First-principles data

- clean Cu(111) surface, surface Cu atom (bonded to 9 Cu, and to Cl and Mo of the adsorbate; 0.1 Å above the adsorbate-free surface's top heavy atom) beside the adsorbed product of the step MoOCl4 → MoOCl3* + Cl*, adsorbed at a surface density of 1.14 × 10¹⁴ per cm²: r2SCAN+rVV10 (remark: may be in another magnetic state; the product may have lower forms) d_min(Cu–Cu) 2.50 angstrom, length of the longest copper–copper bond 2.60 angstrom, bond length between surface Cu and adsorbate Cl 2.43 angstrom, bond length between surface Cu and adsorbate Mo 3.08 angstrom